DFT results

The initial uptake of MoO2Cl2 after the inhibitor phenol (100 Pa; a full layer wherever it stays) on clean Mo(110) vs. a-Si₃N₄ bearing 4.3 NH₂/nm² and 4.3 NH/nm² (precursor pressure of 10 Pa) was studied in transition-state theory on rev-vdW-DF2//r²SCAN+rVV10 (no better than guessing on published processes) (remark: this method missed its lab check on sticking probabilities; first steps on ideal surfaces, not a film's selectivity; one patch of a glass that a learned potential made; the limits are for a further step that takes 1 s or no time; the slab has a lower form; this approach missed its lab check on selectivity; uptake on Mo(110) is rough), where its lower bound on the base-10 logarithm of the uptake rate on Mo(110) relative to Si₃N₄ at 250 °C equals -3.2 and its upper bound on log10 of the uptake-rate ratio, Mo(110) to Si₃N₄, at 250 °C equals 2.4.